amorphous HfO2 with 6.7 OH/nm², reaction Hf(NMe2)4 → HfC8H24N4(H)* (in which the surface's O-H bond parts, with what it took from the surface in brackets; Hf(NMe2)4 = tetrakis(dimethylamido)hafnium) at a full inhibitor layer of p-toluidine (bound by toluidine + OH* → C7H8N* + H2O; 4.2 per nm²), less one molecule per cell,, cell footprint 1.19 nm², gas pressure set to 10 Pa by transition-state theory on HSE06-D3(BJ)//r2SCAN+rVV10 (remark: not checked against measurements; one patch of a glass that a learned potential made; with estimated vibrations) → Arrhenius activation energy of the reaction from the adsorbed state at 250 °C 0.69 eV, log10(k/s⁻¹) from the adsorbed state at 250 °C 2.4, log kb (base 10, backward reaction, s⁻¹) at 250 °C 10.4, log10 of the site-normalised forward rate (s⁻¹) at 250 °C, reverse step neglected -4.9
bare Co(0001), dicobalt hexacarbonyl tert-butylacetylene adsorbed, 1.47 nm² cell by r2SCAN+rVV10 → molecular adsorption energy (negative if bound) -4.59 eV
α-cristobalite SiO2(101) with 4.9 NH2 per nm², reaction N-H* + MoOCl4 → N-MoOCl3* + HCl, 1.63 nm² cell by optB88-vdW//r2SCAN+rVV10 (remark: r2SCAN+rVV10 missed its lab check on barriers; the slab has a lower form; the surface is metastable, as it has a lower form) → reaction barrier from the adsorbed state 0.76 eV, transition-state level, with the zero of energy at the separated reactants -0.57 eV
TiN(111), with a full layer of O in the places of the next N, and H on one O in three, tricarbonyl(trimethylenemethane)ruthenium adsorbed on a full inhibitor layer of 3-hexyne (bound by hexyne + H* → C6H11*; 3.1 per nm²), less one molecule per cell,, 1.62 nm² cell by r2SCAN+rVV10 (remark: not checked against measurements) → molecular adsorption energy (negative if bound) -0.53 eV
amorphous WO3 with 4.1 OH per nm² (a model of tungsten's native oxide), carrying the product of O-H* + Ru(acac)3 → O-Ru(acac)2* + Hacac, reaction Ru(acac)2* + H2 → RuH(acac)* + Hacac, simulation cell cross-section 1.46 nm² by rev-vdW-DF2//r2SCAN+rVV10 (remark: not checked against measurements; one patch of a glass that a learned potential made; the precursor's own reaction is doubtful) → reaction energy from the separated reactants to the adsorbed products 0.78 eV, overall reaction energy, separated reactants to separated products 1.29 eV, energy required to desorb the gaseous product 0.52 eV
bare W(110), tris(dimethylamino)silane adsorbed on a full inhibitor layer of butanethiol (bound by BuSH → C4H9S* + ½ H2; 6.1 per nm²), less one molecule per cell,, 1.48 nm² cell by r2SCAN+rVV10 (remark: the reference layer relaxed to a lower form) → d_min(H_molecule–H_inhibitor) 2.26 angstrom, h(Si) of the precursor above the uppermost heavy atom of the unperturbed layer 3.1 angstrom, net charge of the adsorbed molecule by Bader charge analysis 0.01 e
model Ru native oxide: disordered RuO2 overlayer on Ru(0001), 3.8 OH per nm², reaction Mo(NtBu)2(NMe2)2 → Mo(NtBu)2(NMe2)* + NMe2* (Mo(NtBu)2(NMe2)2 = bis(tert-butylimido)bis(dimethylamido)molybdenum), simulation cell cross-section 1.57 nm² by RPBE//r2SCAN+rVV10 (remark: not checked against measurements; a structure isn't fully relaxed; its electronic state is in doubt; one patch of a glass that a learned potential made) → reaction energy with the products still adsorbed and the surface annealed, referenced to the separated reactants 1.33 eV
amorphous Si3N4 with 4.3 NH2 and 4.3 NH per nm², carrying the product of N-H* + MoCp2H2 → N-MoH2(C5H5)* + CpH, H2 adsorbed, cell footprint 1.16 nm², gas pressure set to 10 Pa by transition-state theory on r2SCAN+rVV10 (remark: not checked against measurements; includes a rearrangement of the surface; one patch of a glass that a learned potential made; the slab has a lower form) → log10 of the equilibrium fractional coverage of the molecular (non-dissociated) precursor state at 250 °C, ignoring its reactions -9.5
bare Cu(111), reaction C6H9* + H2 → BuCCH + H* at a full inhibitor layer of 1-hexyne (bound by BuCCH → C6H9* + ½ H2; 6.1 per nm²), 1.48 nm² cell by rev-vdW-DF2//r2SCAN+rVV10 (remark: r2SCAN+rVV10 missed its lab check on layers' densities and losses) → reaction energy from the separated reactants to the adsorbed products -0.24 eV, overall reaction energy, separated reactants to separated products 1.22 eV, overall reaction energy, separated reactants to separated products (annealed surface) 0.98 eV, energy required to desorb the gaseous product 1.46 eV
bare Ru(0001) surface, reaction C3H8ClSi* + H2O → SiMe3Cl + OH* at a full inhibitor layer of chlorotrimethylsilane (bound by SiMe3Cl → SiC3H8Cl* + ½ H2; 2.5 per nm²), cell footprint 1.57 nm², gas pressure set to 10 Pa by transition-state theory on rev-vdW-DF2//r2SCAN+rVV10 (remark: r2SCAN+rVV10 missed its lab check on layers' densities and losses; a barrierless path may exist; a higher saddle may lie on the way; includes a rearrangement of the surface; other bonds change too; some of the layer's molecules broke further as it was packed; the loss may only thin the layer) → log10 of the net rate per site in s⁻¹ at 150 °C, ignoring competing reactions 1.4, log10 of the net rate per site in s⁻¹ at 250 °C, ignoring competing reactions 1.3, log10 of the net rate per site in s⁻¹ at 350 °C, ignoring competing reactions 1.2, log10 of the net rate per site in s⁻¹ at 450 °C, ignoring competing reactions 1.2
bare Ta(110) surface, MoF6 adsorbed, simulation cell cross-section 1.23 nm² by r2SCAN+rVV10 (remark: the adsorbed molecule has a nearly broken bond) → nearest-neighbor distance from the molecule's F to surface Ta 2.06 angstrom, maximum relative elongation of the molecule's Mo–F bonds on adsorption 21 %, net charge of the adsorbed molecule by Bader charge analysis -1.69 e